First-principles data

compound	symmetry	functional	remark	result
HfTa4Fe5	P4/mmm, tetragonal	r²SCAN	metallic, and in good metals electrons carry most of the heat	Pugh's ductility index (B/G) 2.29; longitudinal sound velocity 4.80 km/s; v_t 2.52 km/s; Debye velocity 2.82 km/s; T_Debye 343 K; minimum phonon thermal conductivity 0.92 W/(m K)
Gd3SnO	Pm-3m, cubic	r²SCAN	-	V/N 22.6 A^3/atom
Na2AsI5	Cm, monoclinic	r2SCAN+rVV10	-	As 4s orbital occupancy per atom 2.0; occupied As 4s band center relative to the valence band maximum -10.14 eV; As 4p orbital occupancy per atom 2.7; I 5p orbital occupancy per atom 5.3; occupied I 5p band center relative to the valence band maximum -1.36 eV
La2FeZnC	P4/mmm, tetragonal	r²SCAN	-	EFG tensor eigenvalue V_zz for La -31.9 ×10²¹ V/m²; η of the EFG at La 0.07; size of the La NMR quadrupolar coupling C_Q 159 MHz; highest zero-field quadrupole resonance frequency of the La nuclei 34.0 MHz; EFG tensor eigenvalue V_zz for Fe -13.3 ×10²¹ V/m²; η of the EFG at Fe 0.00